GGA-PBEsol run on LaPt3Ga2 in P6/mmm, +2% biaxial strain in the (0001) plane finished: volume = 18.4 Å³/atom
LAK run on Ta2Si3C5 in P3m1, uniaxial strain ε = +1.5% along [0001] finished: calculated band gap = 0.00 eV
GGA-PBEsol run on ordered SnS1.75Te0.25 in R3m finished: formation energy = -0.39 eV/atom
GGA-PBE run on LaInSb in I41md, on the lattice of LaInBi finished: density of states within about 0.2 eV of the Fermi level = 0.480 states/eV per atom
LDA+U run on ScCu2GaO4 in P-3m1 finished: calculated band gap = 1.43 eV
GGA-PBE run on MgHf2O5 in Cmcm (remark: doubtful: it includes the strain energy of another functional's geometry) finished: formation energy = -3.33 eV/atom
GGA-PBEsol run on Sr2HfTiO6 in Amm2, -4.5% uniaxial strain along [010] finished: uniaxial stress, positive in tension = -11.43 GPa
PET-OMAD-S (machine-learned potential) run on ordered PbS0.6Se0.4 in R-3m, (0001) biaxial strain, ε = +3% finished: volume = 27.3 Å³/atom